First-principles data

PBEsol+D3 predicts that Ga4As2PBi (space group P-42m) has an excess enthalpy over a mechanical mixture of P-43m Ga4As3Bi and P-43m Ga4P3Bi of 2.309 meV per atom.